## zinc-blende GaAs, Te atom occupying an As lattice site, defect charge of +1
HSE06 results
nearest-neighbor Te–Ga distance (4 Ga atoms): 2.67 Å
radial force constant kr between Te and each of its 4 nearest Ga neighbours: 4.1 eV/Å²

## zinc-blende GaSb (F-43m), Te on Sb's site, charge +1
HSE06 results
nearest-neighbor Te–Ga distance (4 Ga atoms): 2.75 Å
radial force constant kr between Te and each of its 4 nearest Ga neighbours: 2.8 eV/Å²